InGaZnO4 in a low-density amorphous state at 5.53 g/cm³, 96 O atoms, pristine, quenched model 7 by r2SCAN (remark: not checked against measurements; a learned potential made the glass) => mean initial-state O 1s binding-energy shift (of the 6 bonded to 2 Ga and 1 Zn, relative to the mean of all) 0.07 eV, mean initial-state O 1s binding-energy shift (of the 4 bonded to 3 Ga, relative to the mean of all) 0.29 eV, mean initial-state O 1s binding-energy shift (of the 7 bonded to 1 Ga and 2 Zn, relative to the mean of all) -0.26 eV, mean initial-state O 1s binding-energy shift (of the 6 bonded to 2 In and 1 Ga, relative to the mean of all) -0.13 eV, mean initial-state O 1s binding-energy shift (of the 12 bonded to 2 In, 1 Ga and 1 Zn, relative to the mean of all) 0.14 eV, mean initial-state O 1s binding-energy shift (of the 6 bonded to 2 In and 1 Zn, relative to the mean of all) -0.36 eV
otherwise saturated H/Si(110) surface, reaction Si2Cl6(g) → SiCl3* + SiCl3* (dissociative adsorption) at two bonded surface atoms (bare Si and bare Si), cell area 1.25 nm² by HSE06-D3(BJ)//r²SCAN+rVV10 (remark: not checked against measurements) => reaction energy (from the separated reactants to the product) -2.15 eV
isolated Co adatom on Ru(0001) with 25% Ni in the top layer by r²SCAN+rVV10 (remark: the added element's arrangement is assumed) => distance to the nearest Ru atom (at the easiest hop's saddle) 2.34 Å, height above the clean surface's outermost atom (at the easiest hop's saddle) 1.84 Å, Bader charge (at the easiest hop's saddle) 0.22 e, magnitude of its Hirshfeld spin moment (at the easiest hop's saddle) 2.27 μB
monoclinic HfO2 (space group P21/c), vacancy of O next to a vacancy of O, charge -3, spin 1/2, on the O site with 4 Hf at a mean 2.20 Å and the O site with 4 Hf at a mean 2.20 Å, about Ci symmetry by r²SCAN on HSE06 geometries => net spin on all the Hf atoms 0.74 electrons, net spin on all the O atoms 0.26 electrons
β-Si3N4 (space group P63/m), H migration by the interstitial mechanism, path: the lowest for long-range travel along one line, charge -1 by PBEsol (remark: not checked against measurements) => lowest principal value of the saddle's elastic dipole less the ground state's orientation average (positive if it expands the crystal) -13.3 eV, middle principal value of the saddle's elastic dipole less the ground state's orientation average (positive if it expands the crystal) -8.1 eV, highest principal value of the saddle's elastic dipole less the ground state's orientation average (positive if it expands the crystal) 0.6 eV
the reaction Rh(PF3)2* → Rh(PF3)* + PF3* on Rh(211) by rev-vdW-DF2 (remark: the saddle is mainly another motion than the bond's breaking) => Rh-P distance in the transition state (breaking bond) 2.31 Å, magnitude of the transition state's imaginary frequency (rigid slab) 41 cm-1, net Bader charge on the adsorbate in the transition state -0.15 e, zero-point correction to the forward barrier -0.02 eV
amorphous SiO2 film surface with an areal OH density of 4.1/nm², bis(cyclopentadienyl)cobalt adsorbed on a full inhibitor layer of bis(dimethylamino)dimethylsilane (bound by SiMe2(NMe2)2 + H* → SiC4H12N* + C2H7N; 2.1 per nm²), less one molecule per cell,, surface cell area 1.45 nm² by HSE06-D3(BJ)//r²SCAN+rVV10 (remark: not checked against measurements; one patch of a glass that a learned potential made; the reference layer relaxed to a lower form; the slab has a lower form) => molecular adsorption energy (negative if bound) -0.75 eV
tetragonal P42/nmc ZrO2, epitaxially strained to the (111) plane of the polar phase at -3% biaxial strain, in its own lowest-energy orientation by HSE06 on r²SCAN+rVV10 geometries (remark: the same calculation in r2SCAN+rVV10 missed its lab check; the tetragonal cell is distorted, and is tetragonal only on average) => energy relative to the polar Pca21 film -47.2 meV per formula unit
MgF2(110) slab, reaction MgH2* → Mg vacancy + MgH2(g) at a top Mg atom (originally bonded to 5 F), 1.58 nm² supercell by r²SCAN+rVV10 (remark: not checked against measurements) => desorption energy of the etch product 4.47 eV
Si(001)/SiO2/HfO2 stack, Si atom (bonded to 4 Si at 2.36 to 2.38 Å; 5.4 Å from the defect's centre; 1.7 Å into the Si from the Si/SiO2 interface at the channel's upper face) at interstitial H (charge -1; 0.9 Å into the amorphous SiO2 from the Si/SiO2 interface at the channel's upper face) in a stack by PBEsol ΔSCF on HSE06 geometries (remark: atoms' shifts narrowly missed their lab check; one small model of the interface; the frozen core made Si's shifts 12% too large in test molecules) => core-level Si 2p binding-energy shift (relative to the mean line inside the Si without the defect) -0.34 eV, initial-state part of the Si 2p shift (relative to the mean line inside the Si without the defect) -0.46 eV, final-state (screening) part of the Si 2p shift (relative to the mean line inside the Si without the defect) 0.12 eV
adsorbate-free W (110) facet, C atom (in C2H6Al; bonded to 3 H and Al) of the adsorbed product of the step AlMe3 → AlMe2* + Me*, surface coverage 0.88 nm⁻² by RPBE ΔSCF on r²SCAN+rVV10 geometries (remark: its lab check passed, but had no case like this; the product may have lower forms) => core-level C 1s binding energy (from the Fermi level, calibrated to one measured line) 283.36 eV
bare (111) face of copper, methoxo(methyl)bis(methylcyclopentadienyl)hafnium adsorbed on a full inhibitor layer of butanethiol (bound by BuSH → C4H9S* + ½ H2; 6.1 per nm²), less one molecule per cell,, supercell area 1.48 nm², p_gas = 10 Pa by transition-state theory on r²SCAN+rVV10 (remark: not checked against measurements; with estimated vibrations) => log10 of the equilibrium fractional coverage by the intact molecule, ignoring reactions (250 °C) -9.4
reaction Mo(EtCp)2* → Mo(EtCp)* + (EtCp)* on Mo(110) by harmonic transition-state theory on rev-vdW-DF2 (remark: this method missed its lab check on barriers) => log10 of the forward rate constant in s⁻¹ (200 °C) 7.2, log10 of the forward rate constant in s⁻¹ (300 °C) 8.2, log10 of the forward rate constant in s⁻¹ (400 °C) 9.0, log10 of the backward rate constant in s⁻¹ (300 °C, per site at unit coverages) 8.0
surface-hydroxylated (0001) α-Al2O3 (areal density of bridging OH = 15.3 nm⁻²), C atom (bonded to 2 H, O and C; one of 4 alike) of intact adsorbed Hf(OEt)4, surface coverage 0.73 nm⁻² by HSE06 ΔSCF on r²SCAN+rVV10 geometries (remark: not checked against measurements) => core-level C 1s binding-energy shift (relative to C bonded to 2 H, O and C in gaseous Hf(OEt)4) -0.89 eV
amorphous Si36N22C28H54 (SiCN:H, [H] = 39 at.%), reaction Si-C + H2S → Si-SH + H-C of one molecule with one Si-C bond, at one 1.89 Å bond picked for a low transition state and for a low product, with the attacked Si bonded to 1 H, 1 N and 2 C, and the leaving C to 1 H and 3 Si at angles of 90°, 110° and 146° to the bond by rev-vdW-DF2 on r²SCAN+rVV10 geometries (remark: not checked against measurements; the glass is a bond-switching model) => energy of the molecule beside the bond before it reacts (relative to the free gas and the empty glass) -0.47 eV
ordered Ge0.25Si0.75 (space group P-4m2, no. 115), hydrogen interstitial defect, atomically ordered alloy by r²SCAN with HSE06 band edges (remark: a lower state may be missing; this method missed its lab check on levels) => zero phonon line (electron capture at charge 0) 0.63 eV, relaxation energy (electron capture at charge 0) 1.15 eV